{"formula": "strontium iron tungsten oxide Sr9Fe5WO21", "sg": "C2/m, no. 12", "xc": "r2SCAN+U", "remark": "the magnetic order is undecided", "net spin moment [μB/atom]": 0.33}